DFT results

1. Pb3Zr2TiO9 [P3m1]: M06-SX calculated minimum direct energy gap 4.332 eV
2. FrNa2AsS4 [I-42m], +0.75% biaxial strain in the (100) plane: DFT (PBEsol) ε(0) 8